WRu2Zn intermetallic (space group Fm-3m), at 10 gigapascals by vdW-DF3-opt1 -> density of states within about 0.2 eV of the Fermi energy 0.156 states/eV per atom, Fermi-surface average of vF 5.304 10⁵ m/s
CaRu2GeAs (space group I4mm), +0.5% biaxial strain in the (100) plane by rVV10 -> density of states within about 0.2 eV of the Fermi energy 0.583 states/eV per atom, strain energy 0.496 meV per atom, mean in-plane stress σ∥ (positive = tensile) 0.834 GPa
HfGaAl2 intermetallic (space group I4/mmm) by AM05 -> density of states within about 0.2 eV of the Fermi energy 0.288 states/eV per atom, Fermi-surface average of vF 7.219 10⁵ m/s
gallium indium arsenide (GaIn3As4) (space group P2/m) by HSEsol -> density of states within about 0.2 eV of the Fermi energy 0.272 states/eV per atom
L11 PtCu (space group R-3m), +1.5% biaxial strain in the (11-20) plane by HSE03 -> density of states within about 0.2 eV of the Fermi energy 0.323 states/eV per atom, Fermi-surface average of vF 10.04 10⁵ m/s, strain energy 7.043 meV per atom, mean in-plane stress σ∥ (positive = tensile) 5.380 GPa
CNTaV (space group P-3m1) by WC -> density of states within about 0.2 eV of the Fermi energy 0.642 states/eV per atom
La2Pd3NiAl2 (space group P3m1) by GGA-PBEsol -> density of states within about 0.2 eV of the Fermi energy 0.574 states/eV per atom, arithmetic mean of the Voigt and Reuss shear moduli 34.22 GPa, E_VRH 91.27 GPa, second-order elastic constant C11 160.7 GPa, second-order elastic constant C12 78.36 GPa, second-order elastic constant C13 62.63 GPa
tantalum tungsten titanium carbide (Ta2WTiC4) (space group Cmmm) by GGA-PBEsol -> density of states within about 0.2 eV of the Fermi energy 0.311 states/eV per atom, arithmetic mean of the Voigt and Reuss shear moduli 228.1 GPa, E_VRH 558.1 GPa, Poisson's ratio from the Hill-averaged bulk and shear moduli 0.223, vL (polycrystal) 7.108 km s⁻¹, transverse wave speed cT in a polycrystalline solid 4.242 km s⁻¹
titanium niobium selenide (TiNbSe4) (space group P-3m1) by rev-vdW-DF2 -> density of states within about 0.2 eV of the Fermi energy 0.515 states/eV per atom, arithmetic mean of the Voigt and Reuss shear moduli 27.06 GPa, E_VRH 66.38 GPa, second-order elastic constant C11 123.2 GPa, second-order elastic constant C12 27.72 GPa, second-order elastic constant C13 15.34 GPa
AuZn5 intermetallic (space group P-62m), -1.5% (0001) biaxial strain, out-of-plane dimension fixed by BEEF-vdW -> density of states within about 0.2 eV of the Fermi energy 0.250 states/eV per atom, strain energy 4.739 meV per atom, mean in-plane stress σ∥ (positive = tensile) -3.034 GPa
titanium monoselenide (space group P63/mmc) by AM05+SOC -> density of states within about 0.2 eV of the Fermi energy 0.576 states/eV per atom
iridium silicide (Ir2Si) (space group Fm-3m) by HSE06 hybrid DFT -> density of states within about 0.2 eV of the Fermi energy 0.592 states/eV per atom, Fermi-surface average of vF 8.368 10⁵ m/s
TiPd2 intermetallic (space group I4/mmm), ε_[001] = -2%, uniaxial by SOGGA11 -> density of states within about 0.2 eV of the Fermi energy 0.744 states/eV per atom, Fermi-surface average of vF 3.033 10⁵ m/s, strain energy 2.590 meV per atom, uniaxial stress (tension positive) -2.504 GPa
NbS2Se2Sn (space group P-3m1), +2.4% (0001) biaxial strain by SG4 -> density of states within about 0.2 eV of the Fermi energy 0.410 states/eV per atom
infinite-layer SrCuO2 (space group P4/mmm), +2.25% shear strain between [110] and [001] by AM05 -> density of states within about 0.2 eV of the Fermi energy 0.179 states/eV per atom, Fermi-surface average of vF 6.725 10⁵ m/s, strain energy 1.080 meV per atom, shear stress 1.171 GPa
Zr2TiNbN4 (space group I4/mmm) by GGA-PBEsol -> density of states within about 0.2 eV of the Fermi energy 0.428 states/eV per atom, arithmetic mean of the Voigt and Reuss shear moduli 167.4 GPa, E_VRH 420.9 GPa, second-order elastic constant C11 626.8 GPa, second-order elastic constant C12 122.6 GPa, second-order elastic constant C13 118.7 GPa